Calculated properties

Within HSE06, InGaBAlP4 (space group Pm, #6) (-1.2% strain applied along the [001] axis) (remark: without LO-TO splitting) is found to have a highest phonon wavenumber at q = 0 (without LO–TO splitting) of 651 cm-1. Within r2SCAN, Cu3YLa2O6 (space group C2/m, #12) (remark: doubtful) is found to have a reciprocal of the direction-averaged inverse hole effective mass of 2.051 m0. Zn2Mg2STe2Se (space group Pm, #6) (in the unit cell of Cd2Zn2STe2Se) was studied in r2SCAN, where its lowest optical phonon frequency at Γ (imaginary shown as negative) equals 46.43 cm-1. Nb2CaO6 (space group C2/m, #12) was studied in PET-OMat-S+D3(BJ) (machine-learned potential), where its θD^el equals 462.4 K.